With HSE06, we obtain for nitrogen on the oxygen site near the interface of a-Al2O3 on a-In3GaZn2O8 (at a depth of 5.3 Å in amorphous Al2O3 from interface 1, 4-fold coordinated by Al) (remark: one site in one model; this method missed its lab check) a 14N isotropic hyperfine interaction at the main spin-bearing atom, charge state 0 of 24.5 MHz.
With HSE06, we obtain for a V_O + NH complex near the a-La2O3/a-SiO2 interface (d_int = 1.8 Å (in a-La2O3, from interface #1)) (remark: one site in one model; the passivant doesn't stay bonded at the defect; this method missed its lab check) a 14N isotropic hyperfine interaction at the main spin-bearing atom, charge state +5 of 32.7 MHz.
With HSE06, we obtain for oxygen-vacancy–nitrogen complex near the interface of an amorphous HfO2 film on amorphous SiO2 (d_int = 2.7 Å (in a-HfO2, from interface #1)) (remark: one site in one model; the defect moves or rebonds away from this site; this method missed its lab check) a 14N isotropic hyperfine interaction at the main spin-bearing atom, charge state +4 of 47.0 MHz.
With HSE06, we obtain for a V_O + NH complex near the a-SiO2/a-InGaZnO4 interface (d_int = 1.6 Å (in a-SiO2, from interface #1)) (remark: one site in one model; the passivant doesn't stay bonded at the defect; this method missed its lab check) a 14N isotropic hyperfine interaction at the main spin-bearing atom, charge state +1 of 28.7 MHz.